Calculated properties

crystal, symmetry, case, functional, remark, result
amorphous SiOₓ with x = 1.75 (modelled as Si40O70), -, "one NH3 molecule, at one cell's bottleneck, in a ring of 7 Si and 7 O atoms, centred 1.78 Å from the nearest atom of the undisturbed glass, closest contact N to Si 1.93 Å", PBE0-D3(BJ) on r2SCAN+rVV10 geometries, not checked against measurements; the glass is a bond-switching model, "activation energy for permeation, from the gas phase to the top of the easiest path through the glass 0.42 eV; diffusion barrier (highest point on the lowest-barrier path through the glass, relative to the lowest-energy site) 1.07 eV"
isolated slab with 6 metal-atom layers built from bulk ferroelectric Pca21 ZrO2 in the (001) orientation, -, "polar axis c, 1×2 cell, with 2 × (OH⁻ added on the positive face and H⁺ added on the negative face), doped with 2 La for Zr and 1 O vacancy per 53 Å² cell, dopants in the outermost cation layer at the polarization's positive face", LDA on r2SCAN+rVV10 geometries, the same calculation in r2SCAN+rVV10 missed its lab check; the doped film is only metastable with the dopants in the middle; includes a rearrangement of a face with the dopants in the middle, ΔE_seg referenced to the film's central layers (negative if exothermic) -0.700 eV per La
MoO2Cl2 on B-precovered Mo(321) (16.2 B/nm²), -, 1.11 nm² cell, optB88-vdW//rev-vdW-DF2, the same calculation in rev-vdW-DF2 missed its lab check on clean surfaces; it may split as it lands; an adsorbed state may be short-lived; the search may have missed a lower arrangement of the layer, change in adsorption energy relative to the clean surface (positive = weaker binding) 2.64 eV
"hexagonal BN, one layer thick", -, "reaction NH3 → NH2* + H* (dissociative adsorption), 1.35 nm² cell", r2SCAN+rVV10, -, "product-state change in the outward cell dipole, referenced to the surface before the step 0.06 e Å"
gas-phase ion-pair formation e⁻ + Ti(NCO)(NMe2)3 → Ti(NMe2)3⁺ + NCO⁻ + e⁻, -, -, ωB97M-V//ωB97X-D3(BJ), not checked against measurements, thermodynamic threshold energy at 0 K 7.08 eV
gaseous IF3, -, name: iodine trifluoride, binary-encounter-Bethe (BEB) theory on Hartree-Fock orbitals with an ωB97M-V threshold, this method missed its lab check, σ_max (total electron-impact ionization) 6.58 Å²
a-In–Ga–Zn–O with cation ratio In:Ga:Zn = 3:1:1, -, "O atom (bonded to 2 In and 2 Zn; to 2 In and 1 Zn without the defect; 2.71 Å from the defect) at interstitial H (charge -1; as a hydroxyl; nearest metals Zn at 2.4 Å, In at 2.6 Å, Ga at 2.6 Å, In at 2.7 Å and In at 2.9 Å)", LAK on r2SCAN geometries, "such values missed their lab check; a learned potential made the glass; metals trap two of the electrons, and in HSE06 such forms are almost never as stable as charge +1; includes a lasting rearrangement of the glass", oxygen-17 quadrupolar coupling C_Q -1.96 MHz
4H-SiC with SiO2 films on its polar faces (model 4), -, Si atom (bonded to 4 C at 1.87 to 1.92 Å; 2.9 Å from the defect's centre; 3.2 Å into the 4H-SiC from the interface at the Si face (0001) of 4H-SiC) at a regular C-C bond with added O (charge 0; 0.5 Å into the 4H-SiC from the interface at the Si face (0001) of 4H-SiC) in a stack, HSE06 ΔSCF, "atoms' shifts narrowly missed their lab check; one small model of the interface; a bond of the stack has broken; the named bond stays whole, and another breaks; the frozen core made Si's shifts 12% too large in test molecules", Si 2p core-level shift relative to the mean binding energy inside defect-free 4H-SiC 0.01 eV
zinc-blende ZnS, "F-43m, No. 216", point defect Ge_S, r2SCAN with HSE06 band edges, may be too deep, "E_ZPL (electron capture, initial charge +1) 2.17 eV; lattice relaxation energy for electron capture by the +1 charge state 0.52 eV; mean energy of the phonons coupled to electron capture by a center of charge +1 24 meV; lower limit of the Huang-Rhys parameter for electron capture at q = +1 21.3; classical barrier for nonradiative electron capture in the +1 charge state 1.30 eV; 300 K emission peak width (FWHM) for capture of a CBM electron by the +1 charge state 0.40 eV"
aqueous complex formation ([Co(C2H4NO2)(H2O)4]^2+ + C2H4NO2^- = [Co(C2H4NO2)2(H2O)2]^+ + 2 H2O), -, "ligand, in any protonation state: glycinate", r2SCAN-D4/SMD//B3LYP-D4 with no outer waters, the same calculation in ωB97M-V/SMD missed its lab check; the method's mean absolute error on like measurements is 10.1 log units, log K for binding at 25 °C 25.0
aqueous cleavage of the Si-Si bond of SiH2-SiH2 in the ring SiH2(SiH2)4 (a cluster model of amorphous silicon) by water, -, "3 further explicit waters, in pure water, direct path with no adduct", r2SCAN-D4/SMD//B3LYP-D4, this method missed its lab check, activation free energy at 25 °C (largest rise from the reactants or any earlier minimum) 109.1 kJ mol⁻¹; log10 of the reaction rate per bond in 1/s from the Eyring equation for pure water at 25 °C -6.3
Si_db + F (site back-bonded to three Si) near the interface of a HfSiO4 film on a Si(001) substrate, -, "0.7 Å into the Si from interface 1, the upper (001) face of Si against HfSiO4", r2SCAN, "one site in one model; the site was built around H, so may be tight; a lower structure may be missing; not checked against measurements", "binding energy with respect to atomic F (positive = exothermic binding), q = 0 → 0 5.60 eV; dissociation energy to release a free F atom with the Fermi level at the VBM of Si (positive if bound) 5.60 eV; E_bind (isolated F atom reference, EF = EV + Eg/2 of Si, > 0 if bound) 5.60 eV; binding energy referenced to a single F atom in vacuum (n-type limit with EF at the Si CBM, positive for exothermic binding) 5.52 eV"
(-111)-oriented monoclinic HfO2 after surface hydroxylation (2.3 × 10¹⁴ terminal and 2.3 × 10¹⁴ bridging OH groups/cm²), -, "surface O atom (bonded to 3 Hf, and to Co of the adsorbate; 1.3 Å below the adsorbate-free surface's top heavy atom) beside the adsorbed product of the step O-H* + CoCp2 → O-Co(C5H5)* + CpH, coverage 0.76 per nm²", r2SCAN ΔSCF on r2SCAN+rVV10 geometries, "its lab check passed, but had no case like this; the product may have lower forms; less sure, as electrons probably drifted into a level that the hole pulls down", "O 1s binding energy (referenced to the vacuum level of the adsorbate-free surface, calibrated to one measured line) 535.22 eV; O 1s chemical shift referenced to the substrate's own O 1s line 0.01 eV; core-hole screening contribution to the O 1s BE shift relative to the substrate signal -0.10 eV"
a-In–Ga–Zn–O with cation ratio In:Ga:Zn = 10:1:1, -, "Zn atom (bonded to 4 O; 3.80 Å from the defect) at an O vacancy holding one H (charge +1; as H on metal; the missing O was bonded to 3 In and 1 Ga; nearest metals Ga at 1.8 Å, In at 2.2 Å, In at 2.5 Å, In at 2.8 Å and In at 3.6 Å)", r2SCAN, "not checked against measurements; a learned potential made the glass; the structure isn't a minimum in HSE06; without the cell's charged background, about 0.2 eV higher per unit of positive charge; with the core hole its sign may differ", "Zn 1s binding energy shift in the initial-state approximation, relative to the Zn mean in the pristine film 0.22 eV; change in the atom's initial-state Zn 1s binding energy on introducing the defect -0.12 eV"
gas-phase dipolar dissociation e⁻ + Cr(CO)5(N2) → Cr(CO)4(N2)⁻ + CO⁺ + e⁻, -, -, r2SCAN-D4//ωB97X-D3(BJ), not checked against measurements, thermodynamic threshold energy at 0 K 13.37 eV
4H-SiC, P63mc, "Ga on Si's site next to Ga on Si's site, 4H polytype, charge -1, spin 1/2, on the hexagonal site of Si and the hexagonal site of Si, about Cs symmetry, nucleus: Si with 4 C at 1.83 to 1.89 Å, 1.83 Å from the atom with the most spin", r2SCAN on HSE06 geometries, -, spin-up minus spin-down electron count in the atom's Voronoi cell 0.001 electrons